BaGeF6 [R-3m] by HSE06 → computed bandgap 8.56 eV
vacancy-ordered double perovskite K2PdCl6 by HSE06 → computed smallest direct band-gap energy E_g,dir 2.18 eV